Computed values

Si: the Si(001) surface with 1 C, 1 O and 2 H added, and 1 Si removed, structure 3388bb / DFT (r2SCAN) / energy relative to the starting structure: -0.50 eV